Simulation summary

crystal; symmetry; case; functional; remark; isotropic HFCC of ²⁹Si [MHz]; axial spin-dipolar term b of the ²⁹Si A-tensor (A∥ = a_iso + 2b) [MHz]
Si-I; -; Ruᵢ center, charge -1, spin 1/2, about D2d symmetry, nucleus: Si with 4 Si at 2.35 to 2.36 Å, 4.48 Å from the atom with the most spin, mean of 4 alike; r2SCAN on HSE06 geometries; the isotropic part lacks core polarization; 2.90; -0.40
4H-SiC; P63mc; O on C's site next to O on C's site, 4H polytype, charge -1, spin 1/2, on the hexagonal site of C and the hexagonal site of C, about C1 symmetry, nucleus: Si with 3 C at 1.90 to 1.95 Å, 2.98 Å from the atom with the most spin; r2SCAN on HSE06 geometries; the isotropic part lacks core polarization; -170; -13.9